Compound & System & Functional & Remark & Result \\
\hline
clean C54 TiSi$_2$(001) surface & surface Ti atom (bonded to 8 Si, and to C of the adsorbate; level with the adsorbate-free surface's top heavy atom) beside reacted octafluorocyclobutane (split into F (on Ti), C4F5 (on Ti) and 2 × F (on Si and Ti)), coverage 0.64 per nm² & PBEsol ΔSCF on r2SCAN+rVV10 geometries & its lab check passed, but had no case like this; the thin slab distorts; the surface is metastable, as it has a lower form; its calibration, in a metal, may not carry over; other products may be lower & Ti 2p3/2 core-level binding energy (CLBE, Fermi-level reference, aligned to one measured peak) 453.86 eV \\
TiN(111), with a full layer of O in the places of the next N & surface Ti atom (bonded to 3 O and 3 N; 0.9 Å below the surface's top heavy atom; one of 12 alike) & RPBE ΔSCF on r2SCAN+rVV10 geometries & its lab check passed, but had no case like this; an idealized termination; its calibration, in a metal, may not carry over & Ti 2p3/2 core-level binding energy (CLBE, Fermi-level reference, aligned to one measured peak) 455.34 eV \\
amorphous HfO$_2$ capacitor with TiN(001) electrodes and 5.2 excess O atoms per nm² & Ti atom (bonded to 5 N at 2.04 to 2.13 Å and 1 O at 2.20 Å; bonded to the added O; 2.2 Å into the electrode from the electrode's outer plane) at interstitial O (2.3 Å into the electrode from the electrode's outer plane) in a stack & r2SCAN ΔSCF & atoms' shifts narrowly missed their lab check; one small model of the interface; the stack has a lower, rebuilt form; includes a wider rearrangement of the stack & Ti 2p3/2 core-electron binding energy (CEBE) from the Fermi level, with one-line calibration to experiment 455.41 eV; Ti 2p core-level shift relative to the mean binding energy inside the defect-free electrode 0.35 eV \\
TiO$_2$(101) (anatase, clean surface) & surface Ti atom (bonded to 5 O, and to Cl of the adsorbate; 0.5 Å below the adsorbate-free surface's top heavy atom; one of 3 alike) beside the adsorbed product of the step HfCl3* → HfCl2* + Cl* (earlier: HfCl4 dissociates at its bond to Cl), coverage 0.86 per nm² & PBEsol ΔSCF on r2SCAN+rVV10 geometries & its lab check passed, but had no case like this; its calibration, in a metal, may not carry over; the product may have lower forms; less sure for a transition metal in a compound & Ti 2p3/2 core-level binding energy (CLBE, from the surface's pre-adsorption vacuum level, aligned to one measured peak) 462.74 eV \\
a-Al$_2$O$_3$ (7.2 F/nm²) & Ti atom (bonded to 4 Cl, and to O of the surface) of intact adsorbed TiCl4, coverage 0.90 per nm² & PBEsol ΔSCF on r2SCAN+rVV10 geometries & its lab check passed, but had no case like this; one small patch, and a learned potential made the glass; the surface is metastable, as it has a lower form; partly dissociated, with a bond stretched by over 18%; its calibration, in a metal, may not carry over; a bond of the surface opens; less sure, as electrons probably drifted into a level that the hole pulls down; less sure for a transition metal in a compound & Ti 2p3/2 core-level binding energy (CLBE, from the surface's pre-adsorption vacuum level, aligned to one measured peak) 463.81 eV \\